Computed values

r²SCAN-D4//PBE0-D3(BJ) predicts that the gas-phase reaction Te(tBu)2 + H2O → Te(tBu)(OH) + isobutane (remark: not checked against measurements) has a reaction enthalpy at 298 K of 8.8 kJ/mol.
r²SCAN+rVV10 predicts that a Si atom (bonded to 2 N and 2 C) of intact adsorbed SiMe2(NMe2)2 on a-HfO2 with OH coverage of 6.7 nm⁻² (adsorption density 0.84 nm⁻²) (remark: one small patch, and a learned potential made the glass) has a shortest bond length Si-N of 1.71 Å, a longest bond length Si-N of 1.81 Å, a shortest bond length Si-C of 1.85 Å, a longest bond length Si-C of 1.88 Å and a height above the adsorbate-free surface's top heavy atom of 0.4 Å.
r²SCAN+rVV10 predicts that a surface O atom (bonded to Si, and to C of the adsorbate; 1.8 Å below the adsorbate-free surface's top heavy atom) beside reacted CoCp(CO)2 (inserted into a surface Si-O bond) on dried amorphous SiO2 surface with strained, exposed Si and a free OH density of 1.4 nm⁻² (adsorption density 0.69 nm⁻²) (remark: one small patch, and a learned potential made the glass; the surface is metastable, as it has a lower form; other products may be lower) has a bond length O-Si of 1.67 Å and a bond length O-C (to the adsorbate) of 1.37 Å.
r²SCAN-D4//ωB97X-D3(BJ) predicts that the gas-phase silylation Ir(C2H4)2Cp + SiH4 → Ir(C2H4)2(SiH3) + CpH (remark: not checked against measurements) has a transition-state enthalpy at 298 K (relative to the separated reactants, singlet path, step 1 of 2) of 91.5 kJ/mol.
rev-vdW-DF2 gives CH3CH2CHCH2 on the (110) surface of molybdenum (remark: this method missed its lab check) an adsorption energy (negative if bound) of -1.88 eV and a formation energy (against CH4(g) and H2(g)) of 1.58 eV.
ωB97M-V//ωB97X-D3(BJ) predicts that the unimolecular decomposition of AsClBr(g) to AsBr(g) and Cl(g) (remark: not checked against measurements) has a bond dissociation energy at 0 K of 3.14 eV.
hybrid DFT (HSE06) predicts that missing O atom with S added, near the boundary of amorphous Al2O3 on amorphous InGa3Zn2O8 (0.3 angstroms inside the InGa3Zn2O8 (amorphous) from interface 1) (remark: one site in one model; a metastable level; includes a wider rearrangement of the stack; this method missed its lab check) has a transition level above valence band of amorphous InGa3Zn2O8 (+1/0) of 1.01 eV.
B3LYP-D4/C-PCM gives the first activated complex in the rupture of the Si–N bond of Si(NH2)2F–NHSiH3 (a cluster mimicking silicon nitride) by OH⁻ in aqueous medium (3 further explicit waters, etchant at 1 mol/L, associative path; at this point: Si-O forms) a Si-N distance (bond to the leaving group) of 1.718 Å, a magnitude of the imaginary frequency of 95 cm-1, a Si-O distance (forming bond) of 2.679 Å and an angle between the forming bond and the bond to the leaving group of 84 degrees.
r²SCAN ΔSCF on r²SCAN+rVV10 geometries predicts that a C atom (in C5H9N2, which has no bond to the surface; bonded to 3 H and N; C-N 1.45 Å) of reacted 1,3-dimethylimidazol-2-ylidene (turned into C5H9N2 (with H from the slab, with no bond to the surface)) on dimerized Si(100) (2×1) fully covered by OH/H pairs, one per dimer, with the OH groups in line along one side of the row (adsorption density 0.85 nm⁻²) (remark: other products may be lower) has a core-level C 1s binding energy (from the vacuum level of the adsorbate-free surface, calibrated to one measured line) of 292.21 eV.
ωB97M-V//r²SCAN+rVV10 predicts that adsorption system of CF on hydroxylated ZrO2(-111) (monoclinic phase), 4.5 bridging OH nm^-2 (coverage 0.75 per nm², reacted: split into CO (with O from the surface, on Zr) and F (on Zr), 1 C-F bond opened) (remark: not checked against measurements; other products may be lower) has a reactive adsorption energy from the gas (negative if exothermic) of -3.49 eV.
hybrid DFT (HSE06) predicts that near-interfacial nitrogen vacancy in the Si2N2O/Si(001) system (0.4 Å into the Si from interface 2, at a site bonded to 3 Si, Fermi level at the VBM of Si, against N2 molecules) (remark: one site in one model; the carrier is trapped on other atoms nearby; not checked against measurements) has a formation energy (charge +2) of 1.52 eV.
B3LYP-D4/C-PCM predicts that the first intermediate in the aqueous cleavage of the Si-N bond of Si(CH3)2(NH2)-NHSiH3 (a cluster model of SiCN) by water (helped by H3PO4) (3 further explicit waters, etchant at 1 mol/L, associative path; at this point: adduct) has a Si-N distance (bond to the leaving group) of 1.770 Å, a Si-O distance (new bond) of 1.958 Å and an angle between the new bond and the bond to the leaving group of 85 degrees.
G₀W₀@r²SCAN + r²SCAN+rVV10 relaxation energies predicts that a zirconium dopant on an aluminum site in zinc-blende aluminum antimonide (remark: spin-orbit coupling matters here, and is left out; less sure for a partly filled d or f shell; not converged with the cell's size; not checked against measurements) has a transition level above valence band (+1/0) of 1.10 eV.
HSE06-D3//r²SCAN+rVV10 predicts that TaF5 adsorbed on the clean anatase TiO2(101) surface (adsorbed as the whole molecule, 0.86 per square nanometre) (remark: not checked against measurements; counts from the monomer, though the vapour can be largely dimers) has an adsorption energy (negative if bound) of -2.21 eV.
ωB97M-V//ωB97X-D3(BJ) gives gaseous CHFBr2 (name: dibromofluoromethane) (remark: not checked against measurements) an adiabatic ionization energy (the cation is rearranged) of 10.30 eV and an adiabatic electron affinity (the anion is in loosely held pieces) of 1.02 eV.
r²SCAN+rVV10 predicts that Rh(111) under 3% of biaxial compression (remark: the slab's magnetism may be an artefact) has a work function of 5.32 eV.
LAK on r²SCAN geometries gives a Ga atom (bonded to 5 O and 1 H; to 4 O without the defect; 1.70 Å from the defect) at an O vacancy holding one H (charge -1; as H on metal; the missing O was bonded to 3 Ga; nearest metals Ga at 1.3 Å, Ga at 2.0 Å, Ga at 2.4 Å, Ga at 3.0 Å and Ga at 3.5 Å) in amorphous Ga-Zn oxide (Ga:Zn = 5:1) (remark: such values missed their lab check; a learned potential made the glass; metals trap two of the electrons, and in HSE06 such forms are almost never as stable as charge +1) a quadrupole coupling C_Q of ⁷¹Ga of -22.6 MHz.
LAK on r²SCAN geometries predicts that an O atom (neighbours Ga at 1.81 Å (which has 3 O), In at 2.07 Å (5 O), Zn at 2.07 Å (4 O); 4.4 Å from the defect) at an O vacancy holding one H (charge 0; as H on metal; the missing O was bonded to 1 In, 1 Ga and 1 Zn; nearest metals Ga at 1.8 Å, In at 2.1 Å, Zn at 2.5 Å, Ga at 2.9 Å and Zn at 3.1 Å) in amorphous In-Ga-Zn-O (In:Ga:Zn = 1:2:1) (remark: not checked against measurements; a learned potential made the glass; it may ionize in a larger cell; this form is never the stable one in HSE06) has an isotropic ¹⁷O hyperfine coupling of -35.5 MHz, a principal ¹⁷O hyperfine value (smallest in size) of -25.6 MHz, a principal ¹⁷O hyperfine value (middle in size) of -26.1 MHz and a principal ¹⁷O hyperfine value (largest in size) of -55.0 MHz.
r²SCAN+rVV10 gives one Ru atom on free-standing monolayer h-BN with a 21.8° tilt boundary of pentagons and heptagons, with N-N bonds (where it lands from below) (remark: this method missed its lab check) a height above the sheet's mid-plane of -2.00 Å.
PW6B95-D3(BJ)//ωB97X-D3(BJ) predicts that gas-phase ligand exchange between MoBr4 and SiH2Cl2 to form MoBr3Cl and SiH2BrCl (remark: not checked against measurements) has a reaction enthalpy at 298 K of 13.4 kJ/mol.
PBE0-D3(BJ)//ωB97X-D3(BJ) gives the polar dissociation of an isolated Hf(SH)2 molecule to Hf(SH)⁺ and SH⁻ by electron impact (remark: not checked against measurements) a thermochemical threshold energy at 0 K of 8.53 eV.
PBE0-D3(BJ)//ωB97X-D3(BJ) predicts that the gas-phase dissociative electron attachment e⁻ + HfCl3(dmp) → HfCl3⁻ + dmp (dmp: 3-dimethylaminopropyl) (remark: not checked against measurements) has a thermochemical threshold energy at 0 K of 2.82 eV.
r²SCAN-D4/SMD//B3LYP-D4 with no outer waters and a literature proton hydration energy gives the aqueous equilibrium [CdF3(H2O)2]⁻ ⇌ [CdF3(OH)]²⁻ + H2O + H⁺ (remark: the same calculation in ωB97M-V/SMD missed its lab check; the method's mean absolute error on like measurements is 4.0 log units) a pKa at 25 °C of 14.5.
TASK gives interstitial H near the interfaces of HfO2 over SiO2 on Si(001) (interface 1 (upper (001) face of Si, against SiO2), 0.2 Å deep in Si, 2 bonded Si neighbours when charged +1, 1 when charged -1) (remark: one site in one model; the same calculation in HSE06 missed its lab check) a transition level above valence band of Si (+1/0) of 0.58 eV and a transition level above valence band of Si (0/-1) of 0.58 eV.